Q: What does DFT-r2SCAN give for monoclinic Pd6Au3Te (P2_1/m)?
A: The cell volume per atom is 16.5 Å3/atom.

Task: estimate the r2SCAN+rVV10 result for Nb2Se3 (C2/m).
Answer: average Bader volume per Nb atom 14.6 Å³ and average Bader volume per Se atom 27.7 Å³

Task: estimate the DFT-r2SCAN result for Pd2IrO6 (Pnnm).
Answer: μ0M 0.12 T and P(EF) -77 %

Task: estimate the DFT-r2SCAN result for tetragonal MgAu5Zn4 (P4/mmm).
Answer: ρλ figure of merit along the worst transport axis 12.3 ×10⁻¹⁶ Ω m²

Q: What does DFT-r2SCAN give for monoclinic Pd8Si2Te (C2/m)?
A: The interband part of Im ε(ω) at a photon energy of 0.5 eV is 73, the interband part of Im ε(ω) at a photon energy of 0.75 eV is 50, the interband part of Im ε(ω) at a photon energy of 1 eV is 30, the interband part of Im ε(ω) at a photon energy of 1.25 eV is 23, the interband part of Im ε(ω) at a photon energy of 1.5 eV is 22 and the interband part of Im ε(ω) at a photon energy of 2 eV is 17.

Q: What does r2SCAN+rVV10 shifted to the HSE06 gap give for orthorhombic Cs2S5 (P2_12_12_1)?
A: The refractive index na at 589 nm is 2.26, the index of refraction for b-polarized light (589 nm) is 2.12 and the index of refraction for c-polarized light (589 nm) is 2.11.

Q: What does r2SCAN+rVV10 give for monoclinic BaGaAs (Cm)?
A: The calculated Eg (direct) is 0.91 eV.

Q: What does DFT-r2SCAN give for monoclinic Zn5Ga4Al2 (C2/m)?
A: The ħω_p (intraband, unscreened) is 7.18 eV, the smallest eigenvalue of the unscreened plasma frequency tensor is 6.22 eV, the energy of the lowest-lying plasmon is 13.78 eV, the −Re(ε)/Im(ε) at a wavelength of 633 nm is 1.2, the total solar absorptance of an opaque surface is 16 % and the visible transmittance T_vis at a film thickness of 10 nm is 9 %.

Q: What does r2SCAN+rVV10 give for C8H6Br4 (P-1)?
A: The Bader partial charge averaged over C sites is -0.02 e, the Bader partial charge averaged over H sites is 0.10 e and the Bader partial charge averaged over Br sites is -0.11 e.

Q: What does DFT-r2SCAN give for monoclinic Pd6Cu2Zn (C2/m)?
A: The magnitude of CQ(Zn) is 5.79 MHz and the max. NQR freq. (Zn) is 1.64 MHz.

Q: What does DFT-HSE06 give for cubic Ca3LaAs3 (P2_13)?
A: The calculated bandgap energy is 1.68 eV.

Task: estimate the DFT-r2SCAN result for orthorhombic Rb3TcO3 (Cmcm).
Answer: average spin moment per Tc atom including induced moments 2 Bohr magnetons